Calculated properties

extra hydrogen atom in an interstitial position near the SiO2/SiC(1-100) boundary (4H polytype), depth of 5.6 Å in amorphous SiO2 from interface 2, 1 O neighbor(s) in charge state +1, 1 O neighbor(s) in charge state -1
functional: TASK
remark: one site in one model; shallow levels aren't counted; includes a wider rearrangement of the stack; its rebonding leaves an atom further out short of a bond; involves a charge that breaks a bond of the interface's own; the H stays a proton, with its electrons on the stack's own atoms; its depth differs with its charge
favoured charge state with the Fermi energy at the 4H-SiC VBM: 1 e
most stable charge state when E_F lies at the CBM of 4H-SiC: -1 e